Computed values

Calculations on In2Sc3Al3N8 (Pm, no. 6) with GGA-PBE yield a mean distance from the Sc site to its 4 nearest neighbours of 2.114 Å. With GGA-PBE, we obtain for MgSiO3 (R3c) (-1.5% uniaxial strain along [0001]) a theoretical band gap of 5.22 eV. Experimentally, unstrained MgSiO3 (enstatite, Pbca) has a band gap of 8.8 eV (300 K, normal-incidence specular reflectance).